Relaxed structures from a DFT study of the ligand transfer F* + AlCl(CH3)2 → Cl* + AlF(CH3)2, which hands Cl to a top Zr atom (originally bonded to 5 F and 3 O; already with 2 Cl in place of as many F) on fluorinated monoclinic ZrO2(-111), with 18.0 F per nm²

They can include metastable forms and reference structures, such as a clean host or a free molecule. Learned potentials proposed many of the starting structures, and made any amorphous part.

A slab (AlC2Cl3F46H6O48Zr36), relaxed in r2SCAN+rVV10 with the first 48 atoms held:
142
Lattice="11.9703 0 0 -4.9808 11.1149 0 0 0 27.5" pbc="T T F"
F 9.416 1.998 6.005
F 3.769 5.708 6.004
F -1.879 9.416 6
F 6.556 1.361 6.582
F 0.907 5.067 6.582
F 7.224 8.771 6.582
F 2.499 2.951 6.812
F 8.819 6.657 6.812
F 3.168 10.36 6.813
F -0.054 2.424 6.918
F 6.268 6.127 6.92
F 0.618 9.832 6.919
F 1.662 0.015 7.116
F 7.983 3.722 7.116
F 2.332 7.427 7.116
F 10.669 0.321 7.457
F 5.018 4.027 7.456
F -0.633 7.733 7.457
Zr 9.733 2.516 7.792
Zr 4.082 6.221 7.793
Zr -1.568 9.925 7.79
O 4.276 0.652 7.855
O -1.375 4.358 7.854
O 4.945 8.062 7.856
Zr 6.382 0.217 8.083
Zr 0.73 3.923 8.081
Zr 7.05 7.628 8.082
Zr 3.832 2.529 8.253
Zr -1.818 6.235 8.253
Zr 4.502 9.94 8.254
F 8.421 0.907 8.529
F 2.77 4.612 8.528
F -2.88 8.319 8.529
Zr 0.496 0.382 8.725
Zr 6.815 4.087 8.724
Zr 1.165 7.793 8.724
F 1.828 2.098 8.913
F 8.149 5.802 8.914
F 2.499 9.507 8.915
O 5.924 2.207 8.965
O 0.273 5.912 8.964
O 6.593 9.617 8.966
O -0.662 2.122 9.224
O 5.658 5.827 9.225
O 0.008 9.533 9.225
O 8.57 3.279 9.473
O 2.92 6.984 9.473
O -2.73 10.69 9.473
O 3.854 2.971 10.19
O -1.802 6.665 10.195
O 4.528 10.378 10.212
O 6.666 0.252 10.536
O 1 3.944 10.505
O 7.327 7.643 10.533
O 0.22 0.288 10.845
O 6.554 3.998 10.84
O 0.893 7.704 10.833
Zr 5.538 2.031 11.142
Zr -0.081 5.722 11.113
Zr 6.217 9.441 11.173
O 4.238 0.465 11.288
Zr -0.284 2.37 11.335
O -1.408 4.172 11.306
Zr 6.043 6.066 11.334
O 4.923 7.871 11.318
Zr 0.391 9.79 11.336
Zr 8.613 3.557 11.539
O 4.079 5.449 11.545
Zr 2.954 7.244 11.526
Zr -2.693 10.942 11.542
O 9.721 1.748 11.582
O -1.566 9.142 11.582
Zr 2.794 3.885 11.747
Zr 8.458 0.164 11.766
Zr -2.874 7.574 11.752
O 1.776 1.908 12.015
O 2.458 9.317 12.022
O 8.099 5.593 12.083
O 1.677 5.663 12.35
O 7.319 1.976 12.391
O -3.962 9.361 12.372
O 4.473 2.944 12.671
O -1.159 6.618 12.662
O 5.141 10.323 12.747
O -0.253 2.694 13.398
O 6.07 6.337 13.407
O 0.476 10.169 13.39
O 3.3 7.448 13.632
O 2.628 0.067 13.675
O 8.937 3.761 13.729
O 8.088 -0.001 13.923
F 0.156 0.148 13.902
O 2.384 3.709 13.889
O -3.22 7.377 13.891
F 0.855 7.579 13.868
Zr 1.502 1.829 14.099
F 6.433 3.805 14.14
Zr 2.186 9.269 14.109
Zr 7.817 5.528 14.215
F 5.487 1.427 14.43
F -0.042 5.002 14.366
F 6.307 8.673 14.372
Zr 7.669 1.982 14.607
Zr -1.103 7.089 14.586
Zr 4.395 3.383 14.705
Zr 1.992 5.742 14.745
Zr -3.598 9.387 14.749
Zr 5.25 10.816 14.784
O 9.733 1.603 14.943
O 4.078 5.324 14.887
O -1.483 8.973 14.869
Zr 4.911 7.134 15.014
Zr -1.348 3.423 15.148
Zr -0.7 10.847 15.149
F 4.039 9.173 15.227
F 3.193 1.837 15.433
F -2.254 5.59 15.384
F 0.32 2.086 15.726
F 1.043 9.588 15.744
F 6.617 6.095 15.788
F 0.327 6.709 15.991
F 2.86 7.174 15.992
F 6.847 10.298 15.986
F -2.702 10.741 16.046
F 7.172 0.993 16.151
F 1.976 4.561 16.249
F -3.632 8.181 16.249
F 5.252 3.226 16.405
Cl 8.177 3.656 16.452
F 4.639 0.216 16.929
F 5.288 7.875 16.915
Cl -0.79 4.005 17.376
Cl 4.523 10.931 17.366
H 2.499 8.393 18.414
Al 5.004 8.92 18.406
H 7.507 9.408 18.582
C 3.318 8.299 19.132
C 6.724 9.089 19.273
H 3.366 7.247 19.431
H 7.043 8.139 19.713
H 3.031 8.869 20.019
H 6.688 9.82 20.086

A slab (AlC2Cl3F46H6O48Zr36), relaxed in r2SCAN+rVV10 with the first 48 atoms held:
142
Lattice="11.9703 0 0 -4.9808 11.1149 0 0 0 27.5" pbc="T T F"
F 9.416 1.998 6.005
F 3.769 5.708 6.004
F -1.879 9.416 6
F 6.556 1.361 6.582
F 0.907 5.067 6.582
F 7.224 8.771 6.582
F 2.499 2.951 6.812
F 8.819 6.657 6.812
F 3.168 10.36 6.813
F -0.054 2.424 6.918
F 6.268 6.127 6.92
F 0.618 9.832 6.919
F 1.662 0.015 7.116
F 7.983 3.722 7.116
F 2.332 7.427 7.116
F 10.669 0.321 7.457
F 5.018 4.027 7.456
F -0.633 7.733 7.457
Zr 9.733 2.516 7.792
Zr 4.082 6.221 7.793
Zr -1.568 9.925 7.79
O 4.276 0.652 7.855
O -1.375 4.358 7.854
O 4.945 8.062 7.856
Zr 6.382 0.217 8.083
Zr 0.73 3.923 8.081
Zr 7.05 7.628 8.082
Zr 3.832 2.529 8.253
Zr -1.818 6.235 8.253
Zr 4.502 9.94 8.254
F 8.421 0.907 8.529
F 2.77 4.612 8.528
F -2.88 8.319 8.529
Zr 0.496 0.382 8.725
Zr 6.815 4.087 8.724
Zr 1.165 7.793 8.724
F 1.828 2.098 8.913
F 8.149 5.802 8.914
F 2.499 9.507 8.915
O 5.924 2.207 8.965
O 0.273 5.912 8.964
O 6.593 9.617 8.966
O -0.662 2.122 9.224
O 5.658 5.827 9.225
O 0.008 9.533 9.225
O 8.57 3.279 9.473
O 2.92 6.984 9.473
O -2.73 10.69 9.473
O 3.854 2.97 10.19
O -1.802 6.664 10.195
O 4.528 10.377 10.212
O 6.666 0.252 10.535
O 1 3.944 10.505
O 7.327 7.643 10.533
O 0.219 0.287 10.844
O 6.553 3.998 10.84
O 0.893 7.704 10.833
Zr 5.537 2.031 11.142
Zr -0.082 5.722 11.113
Zr 6.218 9.44 11.172
O 4.238 0.465 11.289
Zr -0.285 2.369 11.336
O -1.409 4.173 11.308
Zr 6.042 6.065 11.335
O 4.923 7.87 11.319
Zr 0.391 9.789 11.337
Zr 8.613 3.557 11.539
O 4.078 5.449 11.546
Zr 2.954 7.244 11.527
Zr -2.693 10.943 11.541
O 9.72 1.747 11.583
O -1.566 9.142 11.582
Zr 2.793 3.885 11.746
Zr 8.456 0.164 11.765
Zr -2.875 7.574 11.752
O 1.775 1.908 12.014
O 2.457 9.317 12.023
O 8.098 5.593 12.084
O 7.319 1.975 12.391
O 1.676 5.664 12.35
O -3.963 9.36 12.372
O 4.473 2.944 12.67
O -1.159 6.619 12.661
O 5.141 10.325 12.746
O -0.254 2.693 13.399
O 6.066 6.333 13.409
O 0.476 10.167 13.391
O 3.303 7.449 13.631
O 2.629 0.068 13.672
O 8.935 3.761 13.729
F 0.157 0.149 13.899
O 2.385 3.709 13.885
O -3.221 7.375 13.891
F 0.854 7.578 13.871
O 3.106 11.113 13.923
Zr 1.502 1.829 14.099
F 6.432 3.804 14.139
Zr 2.186 9.267 14.111
Zr 7.814 5.528 14.216
F 5.487 1.426 14.428
F -0.046 5.001 14.362
F 6.304 8.671 14.368
Zr 7.667 1.981 14.606
Zr -1.106 7.088 14.586
Zr 4.395 3.384 14.703
Zr 1.988 5.739 14.747
Zr -3.6 9.387 14.746
Zr 5.248 10.816 14.779
O 9.732 1.602 14.942
O 4.074 5.324 14.9
O -1.485 8.973 14.869
Zr 4.909 7.135 15.018
Zr -1.348 3.423 15.148
Zr -0.7 10.847 15.146
F 4.038 9.175 15.23
F 3.193 1.839 15.431
F -2.255 5.589 15.384
F 0.319 2.083 15.726
F 1.042 9.587 15.746
F 6.614 6.096 15.791
F 0.322 6.705 15.992
F 2.849 7.178 15.989
F 6.844 10.296 15.981
F -2.706 10.742 16.043
F 7.173 0.992 16.151
F 1.959 4.547 16.24
F -3.636 8.182 16.247
F 5.252 3.22 16.402
Cl 8.172 3.658 16.45
F 4.635 0.22 16.926
F 5.292 7.883 16.912
Cl -0.796 3.995 17.378
Cl 4.528 10.932 17.373
Al 5.072 8.938 18.412
H 2.589 8.336 18.498
H 7.56 9.518 18.504
C 3.422 8.304 19.205
C 6.827 9.113 19.205
H 7.207 8.146 19.548
H 3.51 7.271 19.555
H 3.135 8.91 20.068
H 6.81 9.775 20.075

A slab (AlC2Cl3F46H6O48Zr36), relaxed in r2SCAN+rVV10 with the first 48 atoms held:
142
Lattice="11.9703 0 0 -4.9808 11.1149 0 0 0 27.5" pbc="T T F"
F 9.416 1.998 6.005
F 3.769 5.708 6.004
F -1.879 9.416 6
F 6.556 1.361 6.582
F 0.907 5.067 6.582
F 7.224 8.771 6.582
F 2.499 2.951 6.812
F 8.819 6.657 6.812
F 3.168 10.36 6.813
F -0.054 2.424 6.918
F 6.268 6.127 6.92
F 0.618 9.832 6.919
F 1.662 0.015 7.116
F 7.983 3.722 7.116
F 2.332 7.427 7.116
F 10.669 0.321 7.457
F 5.018 4.027 7.456
F -0.633 7.733 7.457
Zr 9.733 2.516 7.792
Zr 4.082 6.221 7.793
Zr -1.568 9.925 7.79
O 4.276 0.652 7.855
O -1.375 4.358 7.854
O 4.945 8.062 7.856
Zr 6.382 0.217 8.083
Zr 0.73 3.923 8.081
Zr 7.05 7.628 8.082
Zr 3.832 2.529 8.253
Zr -1.818 6.235 8.253
Zr 4.502 9.94 8.254
F 8.421 0.907 8.529
F 2.77 4.612 8.528
F -2.88 8.319 8.529
Zr 0.496 0.382 8.725
Zr 6.815 4.087 8.724
Zr 1.165 7.793 8.724
F 1.828 2.098 8.913
F 8.149 5.802 8.914
F 2.499 9.507 8.915
O 5.924 2.207 8.965
O 0.273 5.912 8.964
O 6.593 9.617 8.966
O -0.662 2.122 9.224
O 5.658 5.827 9.225
O 0.008 9.533 9.225
O 8.57 3.279 9.473
O 2.92 6.984 9.473
O -2.73 10.69 9.473
O 3.855 2.97 10.195
O -1.797 6.668 10.192
O 4.527 10.377 10.216
O 6.67 0.258 10.542
O 1.004 3.947 10.513
O 7.328 7.649 10.532
O 0.217 0.287 10.844
O 6.552 3.991 10.842
O 0.896 7.704 10.836
Zr 5.531 2.029 11.143
Zr -0.078 5.727 11.116
Zr 6.217 9.439 11.177
O 4.236 0.463 11.277
Zr -0.283 2.368 11.335
O -1.407 4.172 11.304
Zr 6.044 6.066 11.34
O 4.924 7.871 11.311
Zr 0.394 9.789 11.34
Zr 8.62 3.557 11.523
Zr 2.959 7.249 11.537
Zr -2.695 10.942 11.538
O 9.718 1.744 11.577
O 4.077 5.445 11.551
O -1.565 9.144 11.581
Zr -2.873 7.578 11.745
Zr 8.459 0.151 11.772
Zr 2.796 3.884 11.754
O 1.775 1.906 12.012
O 2.454 9.321 12.03
O 8.116 5.59 12.055
O 7.323 1.973 12.405
O 1.677 5.668 12.363
O -3.965 9.364 12.374
O 4.474 2.919 12.691
O -1.166 6.614 12.659
O 5.133 10.32 12.763
O -0.246 2.697 13.394
O 6.074 6.314 13.396
O 0.478 10.185 13.387
O 3.31 7.487 13.628
O 2.635 0.076 13.663
O 8.903 3.727 13.718
F 0.162 0.142 13.914
O 2.387 3.706 13.887
O -3.231 7.378 13.88
F 0.831 7.581 13.876
O 3.085 11.113 13.944
Zr 1.507 1.832 14.096
F 6.428 3.798 14.145
Zr 2.195 9.242 14.131
Zr 7.799 5.533 14.179
F -0.065 4.998 14.353
F 6.283 8.668 14.383
F 5.568 1.435 14.512
Zr 7.703 1.993 14.541
Zr -1.133 7.083 14.588
Zr 4.4 3.409 14.721
Zr 1.967 5.749 14.737
O 9.733 1.605 14.85
O -1.494 8.977 14.844
Zr -3.607 9.378 14.753
Zr 5.259 10.807 14.804
O 4.039 5.337 14.922
Zr -1.344 3.419 15.148
Zr 4.905 7.149 15.106
Zr -0.707 10.844 15.11
F 4.013 9.238 15.338
F 3.211 1.837 15.414
F -2.28 5.554 15.362
F 0.309 2.077 15.721
F 0.996 9.583 15.724
F 6.664 6.061 15.77
F 2.718 7.252 15.929
F 0.251 6.695 16.004
F 6.851 10.273 15.996
F -2.693 10.744 16.037
F 1.909 4.562 16.234
F -3.602 8.165 16.242
F 7.249 0.864 16.255
F 5.235 3.234 16.433
Cl 8.173 3.572 16.444
F 4.683 0.271 16.887
F 5.149 7.628 16.919
Cl 9.76 0.135 17.431
Cl -0.818 3.987 17.38
H 2.449 8.886 17.834
Al 7.545 0.362 18.014
H 0.937 9.542 18.47
C 2.021 9.67 18.46
H 6.419 2.506 18.82
C 7.256 1.893 19.165
H 8.126 2.549 19.249
H 2.373 9.476 19.48
H 7.009 1.552 20.175

A slab (Cl3F45O48Zr36), relaxed in r2SCAN+rVV10 with the first 48 atoms held:
132
Lattice="11.9703 0 0 -4.9808 11.1149 0 0 0 27.5" pbc="T T F"
F 9.416 1.998 6.005
F 3.769 5.708 6.004
F -1.879 9.416 6
F 6.556 1.361 6.582
F 0.907 5.067 6.582
F 7.224 8.771 6.582
F 2.499 2.951 6.812
F 8.819 6.657 6.812
F 3.168 10.36 6.813
F -0.054 2.424 6.918
F 6.268 6.127 6.92
F 0.618 9.832 6.919
F 1.662 0.015 7.116
F 7.983 3.722 7.116
F 2.332 7.427 7.116
F 10.669 0.321 7.457
F 5.018 4.027 7.456
F -0.633 7.733 7.457
Zr 9.733 2.516 7.792
Zr 4.082 6.221 7.793
Zr -1.568 9.925 7.79
O 4.276 0.652 7.855
O -1.375 4.358 7.854
O 4.945 8.062 7.856
Zr 6.382 0.217 8.083
Zr 0.73 3.923 8.081
Zr 7.05 7.628 8.082
Zr 3.832 2.529 8.253
Zr -1.818 6.235 8.253
Zr 4.502 9.94 8.254
F 8.421 0.907 8.529
F 2.77 4.612 8.528
F -2.88 8.319 8.529
Zr 0.496 0.382 8.725
Zr 6.815 4.087 8.724
Zr 1.165 7.793 8.724
F 1.828 2.098 8.913
F 8.149 5.802 8.914
F 2.499 9.507 8.915
O 5.924 2.207 8.965
O 0.273 5.912 8.964
O 6.593 9.617 8.966
O -0.662 2.122 9.224
O 5.658 5.827 9.225
O 0.008 9.533 9.225
O 8.57 3.279 9.473
O 2.92 6.984 9.473
O -2.73 10.69 9.473
O 3.853 2.976 10.195
O -1.801 6.66 10.197
O 4.527 10.372 10.201
O 6.658 0.255 10.523
O 1.002 3.947 10.518
O 7.337 7.64 10.528
O 0.223 0.284 10.842
O 6.55 3.997 10.845
O 0.89 7.701 10.837
Zr 5.533 2.035 11.146
Zr -0.079 5.723 11.115
Zr 6.231 9.431 11.145
O 4.236 0.461 11.283
Zr -0.29 2.364 11.335
O -1.403 4.167 11.333
O 4.925 7.873 11.293
Zr 0.388 9.786 11.341
Zr 6.04 6.067 11.353
Zr 8.609 3.55 11.544
Zr 2.96 7.26 11.54
Zr -2.691 10.941 11.538
O 9.706 1.741 11.559
O 4.078 5.451 11.569
O -1.573 9.137 11.586
Zr 8.438 0.159 11.731
Zr 2.794 3.885 11.756
Zr -2.88 7.567 11.752
O 1.772 1.904 12.013
O 2.438 9.329 12.02
O 8.108 5.589 12.08
O 7.307 1.97 12.393
O 1.679 5.673 12.37
O -3.979 9.359 12.39
O 4.462 2.919 12.692
O -1.168 6.616 12.659
O 5.192 10.341 12.702
O -0.293 2.579 13.404
O 6.087 6.374 13.41
O 0.465 10.178 13.402
O 3.333 7.55 13.624
O 2.624 0.058 13.66
O 8.911 3.728 13.739
O 2.364 3.694 13.891
O -3.228 7.38 13.905
F 0.831 7.575 13.881
O 3.118 11.106 13.867
Zr 1.491 1.815 14.096
F 6.407 3.81 14.141
Zr 2.169 9.251 14.148
F 0.186 0.051 14.166
Zr 7.788 5.522 14.211
F -0.08 4.953 14.334
F 5.532 1.433 14.52
F 6.259 8.766 14.517
Zr 7.663 1.979 14.62
Zr -1.133 7.075 14.582
Zr 4.377 3.411 14.719
Zr 1.945 5.727 14.744
Zr -3.595 9.365 14.744
Zr 5.14 10.809 14.692
O 4.022 5.352 14.885
O -1.512 8.966 14.891
O 9.712 1.601 15.004
Zr 4.874 7.165 15.125
Zr -0.72 10.846 15.139
Zr -1.369 3.41 15.187
F 3.204 1.824 15.412
F -2.281 5.569 15.379
F 3.929 9.292 15.421
F 0.389 2.243 15.74
F 6.646 6.1 15.781
F 0.983 9.581 15.754
F 2.672 7.258 15.902
F 0.239 6.649 15.996
F -2.782 10.758 16.025
F 7.387 0.838 16.147
F 1.919 4.564 16.252
F 8.251 8.236 16.276
F 5.207 3.251 16.429
Cl 8.111 3.637 16.464
Cl 6.268 10.566 16.811
F 4.608 0.226 16.919
F 5.028 7.524 16.968
Cl -0.879 3.995 17.425

A slab (AlC2Cl3F46H6O48Zr36), relaxed in r2SCAN+rVV10 with the first 48 atoms held:
142
Lattice="11.9703 0 0 -4.9808 11.1149 0 0 0 27.5" pbc="T T F"
F 9.416 1.998 6.005
F 3.769 5.708 6.004
F -1.879 9.416 6
F 6.556 1.361 6.582
F 0.907 5.067 6.582
F 7.224 8.771 6.582
F 2.499 2.951 6.812
F 8.819 6.657 6.812
F 3.168 10.36 6.813
F -0.054 2.424 6.918
F 6.268 6.127 6.92
F 0.618 9.832 6.919
F 1.662 0.015 7.116
F 7.983 3.722 7.116
F 2.332 7.427 7.116
F 10.669 0.321 7.457
F 5.018 4.027 7.456
F -0.633 7.733 7.457
Zr 9.733 2.516 7.792
Zr 4.082 6.221 7.793
Zr -1.568 9.925 7.79
O 4.276 0.652 7.855
O -1.375 4.358 7.854
O 4.945 8.062 7.856
Zr 6.382 0.217 8.083
Zr 0.73 3.923 8.081
Zr 7.05 7.628 8.082
Zr 3.832 2.529 8.253
Zr -1.818 6.235 8.253
Zr 4.502 9.94 8.254
F 8.421 0.907 8.529
F 2.77 4.612 8.528
F -2.88 8.319 8.529
Zr 0.496 0.382 8.725
Zr 6.815 4.087 8.724
Zr 1.165 7.793 8.724
F 1.828 2.098 8.913
F 8.149 5.802 8.914
F 2.499 9.507 8.915
O 5.924 2.207 8.965
O 0.273 5.912 8.964
O 6.593 9.617 8.966
O -0.662 2.122 9.224
O 5.658 5.827 9.225
O 0.008 9.533 9.225
O 8.57 3.279 9.473
O 2.92 6.984 9.473
O -2.73 10.69 9.473
O 3.857 2.986 10.195
O -1.789 6.674 10.199
O 4.536 10.401 10.214
O 6.675 0.249 10.545
O 1.002 3.949 10.539
O 7.361 7.67 10.561
O 0.235 0.29 10.804
O 6.544 3.995 10.838
O 0.899 7.716 10.84
Zr 5.533 2.036 11.156
O -1.436 4.153 11.228
Zr -0.11 5.726 11.164
O 4.92 7.861 11.196
Zr 6.23 9.438 11.171
O 4.228 0.473 11.271
Zr 6.049 6.083 11.324
Zr 0.395 9.795 11.336
Zr -0.3 2.359 11.387
Zr 8.61 3.561 11.515
Zr 2.97 7.26 11.509
Zr -2.704 10.979 11.517
O 4.096 5.446 11.598
O -1.564 9.178 11.551
O 9.722 1.729 11.658
Zr 8.456 0.123 11.775
Zr 2.787 3.88 11.751
Zr -2.821 7.581 11.758
O 1.776 1.942 12.035
O 8.102 5.586 12.045
O 2.456 9.311 12.065
O 7.317 1.979 12.409
O 1.688 5.689 12.372
O -3.953 9.432 12.435
O 4.453 2.877 12.698
O -1.175 6.573 12.709
O 5.107 10.135 12.745
F -0.196 0.733 13.267
O -0.167 3.119 13.402
O 6.127 6.513 13.373
O 0.615 10.38 13.361
O 3.35 7.475 13.593
O 2.557 0.109 13.699
O 8.898 3.748 13.702
O -3.248 7.419 13.836
O 2.426 3.75 13.937
F 0.818 7.64 13.935
O 8.187 0.055 13.967
Zr 1.419 1.89 14.117
F 6.381 3.925 14.06
Zr 7.804 5.574 14.153
Zr 2.252 9.242 14.172
O -1.335 9.118 14.354
Zr 7.789 2.059 14.53
F 5.65 1.569 14.597
Zr 2.09 5.854 14.611
Zr -3.351 9.431 14.634
Zr 4.396 3.475 14.717
F 0.014 5.313 14.661
Zr 5.359 10.946 14.705
Zr -1.18 7.204 14.758
F 6.516 8.911 14.793
O 9.812 1.743 14.937
O 4.128 5.439 14.9
Zr 4.999 7.257 15.048
Zr -0.601 10.941 14.996
Zr -1.312 3.588 15.131
F 4.127 9.25 15.185
F 0.523 0.002 15.292
F -2.332 5.554 15.307
F 3.229 1.8 15.358
F 0.972 9.712 15.707
F 0.411 2.463 15.759
F 6.814 6.352 15.752
F 2.476 7.548 15.775
F -2.829 8.059 16.082
F -2.246 10.491 16.161
F 7.424 0.921 16.296
F 1.965 4.906 16.266
Cl 7.959 3.71 16.398
F -0.146 7.238 16.362
F 5.045 3.322 16.501
F 4.965 0.49 16.887
F 4.906 7.409 16.925
Cl 5.352 10.823 17.102
Cl -0.995 4.098 17.429
H 2.774 9.368 17.821
Al 6.531 0.534 17.865
H 1.129 9.173 18.39
C 1.993 9.844 18.42
H 5.988 2.923 18.702
C 6.536 2.053 19.06
H 7.562 2.373 19.271
H 2.359 9.848 19.451
H 6.104 1.759 20.022

A slab (AlC2Cl3F46H6O48Zr36), relaxed in r2SCAN+rVV10 with the first 48 atoms held:
142
Lattice="11.9703 0 0 -4.9808 11.1149 0 0 0 27.5" pbc="T T F"
F 9.416 1.998 6.005
F 3.769 5.708 6.004
F -1.879 9.416 6
F 6.556 1.361 6.582
F 0.907 5.067 6.582
F 7.224 8.771 6.582
F 2.499 2.951 6.812
F 8.819 6.657 6.812
F 3.168 10.36 6.813
F -0.054 2.424 6.918
F 6.268 6.127 6.92
F 0.618 9.832 6.919
F 1.662 0.015 7.116
F 7.983 3.722 7.116
F 2.332 7.427 7.116
F 10.669 0.321 7.457
F 5.018 4.027 7.456
F -0.633 7.733 7.457
Zr 9.733 2.516 7.792
Zr 4.082 6.221 7.793
Zr -1.568 9.925 7.79
O 4.276 0.652 7.855
O -1.375 4.358 7.854
O 4.945 8.062 7.856
Zr 6.382 0.217 8.083
Zr 0.73 3.923 8.081
Zr 7.05 7.628 8.082
Zr 3.832 2.529 8.253
Zr -1.818 6.235 8.253
Zr 4.502 9.94 8.254
F 8.421 0.907 8.529
F 2.77 4.612 8.528
F -2.88 8.319 8.529
Zr 0.496 0.382 8.725
Zr 6.815 4.087 8.724
Zr 1.165 7.793 8.724
F 1.828 2.098 8.913
F 8.149 5.802 8.914
F 2.499 9.507 8.915
O 5.924 2.207 8.965
O 0.273 5.912 8.964
O 6.593 9.617 8.966
O -0.662 2.122 9.224
O 5.658 5.827 9.225
O 0.008 9.533 9.225
O 8.57 3.279 9.473
O 2.92 6.984 9.473
O -2.73 10.69 9.473
O 3.831 2.975 10.206
O -1.808 6.606 10.208
O 4.531 10.387 10.181
O 6.618 0.256 10.504
O 0.979 3.917 10.527
O 7.351 7.654 10.513
O 0.238 0.276 10.809
O 6.54 4.012 10.846
O 0.891 7.704 10.839
Zr -0.07 5.692 11.127
Zr 6.233 9.424 11.121
Zr 5.499 2.058 11.17
O 4.921 7.879 11.238
O 4.216 0.472 11.33
Zr -0.33 2.296 11.331
Zr 6.035 6.079 11.32
Zr 0.379 9.791 11.354
O 9.649 1.749 11.499
O -1.362 4.11 11.529
Zr 2.956 7.252 11.52
Zr -2.702 10.959 11.547
Zr 8.577 3.564 11.586
O 4.087 5.458 11.558
O -1.578 9.158 11.59
Zr 8.397 0.18 11.676
Zr -2.866 7.567 11.744
Zr 2.791 3.881 11.801
O 2.452 9.351 12.007
O 1.746 1.943 12.084
O 8.097 5.629 12.057
O 7.252 1.984 12.373
O 1.703 5.668 12.35
O -3.981 9.392 12.393
O -1.137 6.632 12.637
O 5.181 10.332 12.638
O 4.452 2.963 12.734
O -0.419 1.491 13.357
O 6.096 6.479 13.383
O 0.534 10.249 13.412
O 3.374 7.561 13.578
O 2.548 0.029 13.727
O 8.645 3.743 13.714
O 8.2 0.133 13.823
O 2.277 3.655 13.945
O -3.188 7.365 13.872
F 0.912 7.609 13.887
Zr 2.254 9.309 14.113
Zr 1.396 1.75 14.154
Zr 7.793 5.527 14.198
F 0.022 5.031 14.317
F 6.327 3.843 14.4
F 6.368 8.909 14.521
Zr 5.353 11.109 14.472
F 5.472 1.489 14.578
Zr 7.677 2.039 14.616
Zr -1.085 6.907 14.59
Zr -3.417 9.303 14.701
Zr 4.28 3.394 14.826
O 4.059 5.376 14.781
Zr 1.965 5.74 14.776
O -1.365 8.859 14.821
Zr 4.921 7.228 14.964
F -4.561 11.094 15.106
O 9.668 1.741 15.249
F 4.08 9.367 15.153
Zr -0.625 10.798 15.214
F 3.117 1.755 15.493
F -2.426 5.634 15.459
F 6.585 6.11 15.771
F 1.096 9.575 15.755
F 0.239 2.448 15.871
F 2.887 7.273 15.921
F 0.394 6.699 16.007
F 7.319 0.889 16.134
F -2.462 10.505 16.183
F 2.098 4.583 16.31
F 8.171 8.313 16.292
F 5.002 3.329 16.587
F 5.545 10.622 16.553
Cl 8.061 3.602 16.834
F 4.801 0.264 16.945
Zr 10.415 2.771 16.906
F 5.293 7.967 16.865
Cl -0.785 4.748 17.867
Al 5.246 9.452 17.939
H 2.814 10.294 17.856
H 2.883 8.65 18.473
C 3.394 9.617 18.49
H -4.277 9.917 18.547
Cl 10.37 1.476 18.817
C 6.856 9.392 19.014
H 7.186 8.36 19.168
H 3.309 10.001 19.511
H 6.708 9.835 20.002
